DFT results

- α-quartz SiO2 in P3221, interstitial H next to interstitial H, charge 0, C2 symmetry, local vibrational mode: the only one, mainly a stretch of H-H: HSE06 at r2SCAN's lattice ν_harm 4516 1/cm
- Si(100)-p(2×2) (clean, buckled dimers), band of the rock of CH3 bonded to C (mixed with the C-C stretch of CH3 bonded to C; rock of CH3 bonded to N; the 4th highest in wavenumber of 4 such; 2 modes per cell) at the reacting site after the step Hf(NEtMe)4 → Hf(NEtMe)3* + NEtMe*, 1.2 nm² surface cell: rev-vdW-DF2 (remark: the product may have lower forms) mean harmonic wavenumber weighted by IR intensity 877 1/cm
- β-N4Si3, Al_Si-H_i pair, charge 0, C1 symmetry, local vibrational mode: the 3rd highest of 5, a bend or wag of H across its bond to N: r2SCAN meta-GGA ν_harm 1239 1/cm, ν̃_harm (¹⁴N → ¹⁵N at an N 1.06 Å from the defect H) 1238 1/cm
- hydroxylated monoclinic HfO2(-111) with terminal and bridging OH densities of 2.3 and 2.3 nm⁻² respectively, band of the bend of OH bonded to two Hf (the lower in wavenumber of 2 such; 3 modes per cell), 1.3 nm² surface cell: DFT (PBEsol) (remark: such values missed their lab check in r2SCAN+rVV10) mean harmonic wavenumber weighted by IR intensity 1024 1/cm